Calculated properties

crystal; space group; case; functional; remark; result
CH3OH(ads) → CH2OH(ads) + H(ads) on Al-terminated NiAl(100); -; -; r2SCAN+rVV10//rev-vdW-DF2; not checked against measurements; surface reaction energy ΔE, each adsorbate in its own cell -0.72 eV
InP; F-43m; interstitial H at the In core of the 30° Shockley partial, Burgers vector 1/6⟨112⟩, line along ⟨110⟩, glide plane (111), core structure: glide set, with its core atoms paired along the line, one defect per 16.7 Å of line; r²SCAN; -; "H nearest-neighbour distance at the dislocation core (q = +1) 1.86 Å; Loewdin partial charge of the hydrogen atom at the dislocation core, for overall defect charge +1 -0.18 e; separation between the most favourable binding site and the centre of the dislocation core in charge state +1 0.8 Å; excess Voronoi volume, in the undecorated dislocation core, of the lowest-energy site for defect charge +1 1.3 %"
bilayer WSi2N4 in the parallel AbBcBbA BcCaCcB configuration; -; out-of-plane pressure of 1 GPa, stacking labeled bottom to top, anions in uppercase; rev-vdW-DF2; not checked against measurements; "d_int (distance between the layers' facing atomic planes) 2.905 Å; change in electrostatic potential from the bottom vacuum to the top vacuum 172.9 mV; interlayer C-mode frequency (rigid-layer approximation) 16.9 cm^-1; out-of-plane rigid-layer mode frequency 31.9 cm^-1; site-averaged interlayer electrostatic potential difference φ_upper − φ_lower 168.9 mV"
otherwise clean Si0.5Ge0.5(001)-(2×1) coherently strained to Si (−2.0% strain); -; "reaction In(CH3)2* → InCH3* + CH3* (decomposition of an adsorbed fragment; the group's CH3 moves to a surface Si atom that is three or more bonds from its site, and its In atom bonds to a surface Si atom that is two bonds from its site) at the two atoms of one dimer (Si-In(CH3)2 and Si-CH3), periodic surface cell, 2.36 nm²"; transition-state theory on RPBE//r2SCAN+rVV10; "r2SCAN+rVV10 missed its lab check on barriers; a state with two lone dangling bonds may have a lower, spin-polarized form; one random arrangement of the alloy"; "decadic logarithm of the kinetic constant in 1/s from the starting configuration of the reaction path at 400 °C 10.9; decadic logarithm of the kinetic constant in 1/s from the starting configuration of the reaction path at 600 °C 11.2; decadic logarithm of the kinetic constant in 1/s from the starting configuration of the reaction path at 800 °C 11.5; decadic logarithm of the kinetic constant in 1/s from the starting configuration of the reaction path at 1000 °C 11.6"
initially bare amorphous InGaZnO4 surface modified by 6.0 added HCl per nm²; -; recoil ejection of H2O from the surface, single 2.936 eV recoil event, entire H2O fragment knocked perpendicularly away from the surface, initially held by 1 O–Ga bond with its O atom 1.87 Å lower than the highest atom, lateral cell area 1.16 nm², 0 K; r2SCAN molecular dynamics; "may be off, as the trajectory didn't conserve energy well; a learned potential made the glass"; "potential energy change at 10.3 fs 0.71 eV; potential energy change at 20.8 fs 1.41 eV; potential energy change at 35.8 fs 1.83 eV; potential energy change at 55.3 fs 2.15 eV; potential energy change at 80.8 fs 2.32 eV; potential energy change at 110.8 fs 2.34 eV"
the reaction Pt(CH3)3(Cp)* → Pt(CH3)3* + (Cp)* on Si-terminated PtSi(011) (axes b < a < c) precovered with 17.7 Pt per nm²; -; 1.58 nm² cell; rev-vdW-DF2; "this method missed its lab check on clean surfaces' barriers; an adsorbed state may be short-lived; the barrier may be far too high, as the path may not begin at the reactant's lowest pose; the surface itself rearranges"; activation barrier relative to the adsorbed reactant 0.40 eV
the reaction Si3H8* → SiH3SiHSiH3* + H* on Si-terminated tetragonal MoSi2(112) precovered with 2.4 (CH3)3CN per nm²; -; 1.65 nm² cell; r2SCAN+rVV10//rev-vdW-DF2; "not checked against measurements; the layer rearranges into a higher form than its reference, and a lower one may exist"; surface reaction energy ΔE, each adsorbate in its own cell -1.09 eV
amorphous In-Ga-Zn oxide (In:Ga:Zn = 3:2:1); -; O atom (bonded to 2 In and 1 Ga at 1.90 to 2.16 Å), defect-free, quenched sample 4; r²SCAN; "such values missed their lab check; a learned potential made the glass"; "C_Q(¹⁷O) 3.87 MHz; EFG tensor asymmetry 0.49"
F-terminated monoclinic HfO2(001) (7.6 bridging F/nm²); -; "S atom (bonded to H and C, and to Hf of the surface; donating an H bond to O) of intact adsorbed EtSH, coverage = 0.95/nm2"; PBEsol ΔSCF on r2SCAN+rVV10 geometries; "its lab check passed, but had no case like this; one of several forms of this termination; the surface is metastable, as it has a lower form"; S 2p3/2 core-level binding energy (CLBE, from the surface's pre-adsorption vacuum level, aligned to one measured peak) 169.12 eV
one adsorbed Pt atom on the bare (100) surface of ZrN; -; -; r2SCAN+rVV10; the program warned about an electronic state; "shortest distance to an Zr atom at the most stable adsorption site 2.63 Å; adatom z coordinate at its ground-state site, with the clean surface's topmost atom at z = 0 2.19 Å; Bader charge in the most favourable adsorption site -1.04 e; unsigned Hirshfeld spin moment of the adatom in its ground-state adsorption site 0.00 μ_B"
ordered Hf0.5Zr0.5O2; Pc, No. 7; strontium substituting for hafnium (Sr_Hf), total magnetic moment 1 μB for q = -1 and 0 μB for q = -2; r²SCAN; "one charge is never the lowest (negative U); the host also self-traps holes; such energies were too low in their lab check"; vertical photoionization energy for hole emission from charge state -1 1.76 eV
solid Hf(C17H29)(C7H7) (C17H29 has SMILES CC(C)(C)c1cc(C(C)(C)C)[c-](C(C)(C)C)c1, C7H7 has SMILES C1=CC=C[CH-]C=C1); -; molecular crystal, space group P21/c, 4 formula units per primitive cell, hypothetical packing copied from the Zr analogue; rev-vdW-DF2; -; "mean r(Hf–C) 2.388 Å; minimum intermolecular H–H distance 2.04 Å; minimum intermolecular C–C distance 3.31 Å; minimum intermolecular C–H distance 2.84 Å"
α-quartz SiO2(10-10) with 7.6 vicinal silanols per nm²; -; etch step (*O)3SiF + HF(g) + NH3(g) → (*O)2SiF2 + *OH + NH3(g) (HF breaking the Si-O back bond, with NH3 as the proton's relay), 1.31 nm² cell; r2SCAN+rVV10; the reference surface relaxed to a lower form; change in outward dipole moment per cell after the reaction step and removal of any gaseous product, relative to the surface before the step -0.18 e Å
4H-SiC; P63mc; Ga on Si's site next to vanadium (V, which isn't a vacancy) on Si's site, in its lowest form at each charge; r²SCAN; not checked against measurements; "V_rel (q = 0) 6.2 Å3; slope of the defect formation energy versus biaxial strain in the (001) plane (tensile positive) for charge state 0 -198 meV/%; lowest slope of formation energy vs. tensile strain among defect orientations, uniaxial stress along [100], charge 0 -86 meV/%; strain derivative of the defect formation energy for uniaxial stress along [100] (tensile strain positive), charge state 0, maximum over defect orientations -76 meV/%"
P21/c HfO2 with 6.25% of the cations replaced by Sc and 6.25% by P; -; stress-free, Hf28Sc2P2O64 SQS supercell, one configuration; GGA-PBEsol; not checked against measurements; "minimum pseudocubic lattice parameter 5.132 Å; pseudocubic lattice parameter b_pc, with a_pc ≤ b_pc ≤ c_pc 5.139 Å; longest cell edge in the pseudocubic setting 5.325 Å"
Mo(N(CH3)2)4* → Mo(N(CH3)2)3* + N(CH3)2* step on Al-covered Mo(321) (5.4 Al atoms per nm²); -; cell cross-section 1.67 nm^2; optB88-vdW//rev-vdW-DF2; the same calculation in rev-vdW-DF2 missed its lab check on clean surfaces' barriers; "activation barrier relative to the adsorbed reactant 0.08 eV; apparent activation energy relative to the gas-phase reactant -2.67 eV"